Calculated properties

Formula  Space group  Case  Theory  Remark  Surface energy [J/m²]
tetragonal RhSi₂Y₂  P4/mbm  (100)-oriented surface, slab thickness = 13.0 Å  N12  doubtful: it includes the strain energy of another functional's geometry  2.0
tetragonal CoCuTi₆  I4/mmm  (100)-oriented surface, slab thickness = 6.3 Å  HSE  doubtful: it includes the strain energy of another functional's geometry  1.9
tetragonal Co₅Fe₂Ni₂Si  P4/mmm  (110)-oriented surface, slab thickness = 5.2 Å  GGA-PBEsol  -  2.6
cubic PPtS  P2₁3  (001)-oriented surface, slab thickness = 11.6 Å  r²SCAN  -  0.3
Ca4IrZn  C2/c  (001) surface, 11.0 Å film  GGA-PBEsol  -  0.8
orthorhombic Mo₃Ta₃W₂  Immm  (010)-oriented surface, slab thickness = 11.2 Å  EAM (force field)  -  2.2
trigonal Au₃Bi₃In₄  P3m1  (112̄0)-oriented surface, slab thickness = 4.4 Å  PET-MAD-S 1.6 (machine-learned potential)  -  0.4
orthorhombic Al₂As₃B  Imm2  (010)-oriented surface, slab thickness = 22.8 Å  PET-OMat-S+D3(BJ) (machine-learned potential)  -  1.2
Sr2LuNbO6  P21/c  (010) surface, 11.6 Å film  HSE  -  1.2
CdGaNO  Pca21  (100) surface, 11.6 Å film  HISS  doubtful: it includes the strain energy of another functional's geometry  1.3
orthorhombic AlCuNi  Cmcm  (010)-oriented surface, slab thickness = 17.6 Å  GGA-PBEsol  -  2.2
SnTe  P63/mmc  (10-10) surface, 11.2 Å film  r²SCAN  doubtful: this method may have relaxed the cell to another structure than the given one  0.2
cubic MgPdRhZn  F4̄3m  (110)-oriented surface, slab thickness = 8.6 Å  HSE  doubtful: it includes the strain energy of another functional's geometry  1.5
orthorhombic MgPd₂  Pnma  (001)-oriented surface, slab thickness = 12.2 Å  DFT-LDA  doubtful: it includes the strain energy of another functional's geometry  1.8
NaCl-type tin selenide  -  (110)-oriented surface, slab thickness = 10.5 Å  revTPSS  -  0.4
orthorhombic AgInSe₂ (silver indium selenide)  Pna2₁  (010)-oriented surface, slab thickness = 4.3 Å  HSE  -  0.3